Computed values

* Ta2MoCO2 (Pm), same cell size and shape as Ta2MoCN2: vdW-DF3-opt1 density of states within about 0.2 eV of the Fermi energy 0.609 states/eV per atom
* ordered Zn0.5Cd0.5Se (P-4m2): DFT (r2SCAN) formation energy per atom -0.79 eV/atom